Simulation summary

[DFT-PBEsol] V₂MnRu (P4/mmm), keeping the V₂MnCo lattice: mean distance to the nearest neighbour = 2.437 Å, mean distance from the Ru site to its 8 nearest neighbours = 2.516 Å